Calculated properties

DFT-r2SCAN run on Cu1 O14 P4 Ru2 (space group No. 2), at a temperature of 600 K finished: 50% thermal conductivity accumulation frequency at 100 nm grain size = 78 cm-1, 90% thermal conductivity accumulation frequency at 100 nm grain size = 257 cm-1
DFT-r2SCAN run on Ba6 Nb2 O11 (space group No. 1) finished: Kurtz–Perry effective second-harmonic generation coefficient d_KP = 0.62 pm/V, maximum second-order NLO coefficient d for co-polarized fundamental and SH waves = 1.15 pm/V, Miller's delta = 0.022 pm/V
DFT-r2SCAN run on Ba2 Cu1 O1 P1 (space group No. 11) finished: average on-site harmonic force constant for barium = 75 N/m, average on-site harmonic force constant for copper = 83 N/m, average on-site harmonic force constant for phosphorus = 97 N/m, average on-site harmonic force constant for oxygen = 67 N/m
DFT-r2SCAN run on Tm1 Zn12 (space group No. 139) finished: a-axis plasma energy = 5.2 eV, ħω_p,c = 7.3 eV
DFT-r2SCAN run on KCu2VS4 (space group Ama2) (remark: signs depend on the cell's orientation) finished: e15 coefficient = 0.46 C m⁻², e24 coefficient = 0.08 C m⁻², e31 coefficient = 0.09 C m⁻², e32 coefficient = 0.02 C m⁻², e33 coefficient = 0.15 C m⁻²
r2SCAN+rVV10 run on H3 I1 Li1 N1 (space group No. 36) finished: energy above the hull (EAH) = 0.0 meV/atom, cohesive energy (E_coh) = 3.24 eV per atom, ρ = 2.65 g cm⁻³, formation energy per atom including spin-orbit coupling = -0.752 eV per atom
DFT-r2SCAN run on S6 Sc1 Y3 (space group No. 148) finished: one-dimensional rms displacement of Y atoms at 0 K = 0.041 Å, one-dimensional rms displacement of Sc atoms at 0 K = 0.047 Å, one-dimensional rms displacement of S atoms at 0 K = 0.053 Å
r2SCAN+rVV10 run on Au1 Ba1 P1 Sr1 (space group No. 216), at a temperature of 300 K finished: median free path ℓ of the phonons that carry heat = 3.1 nm, median phonon group velocity (heat-carrying modes) = 1.6 km/s, median lifetime of heat-carrying phonons = 2.9 ps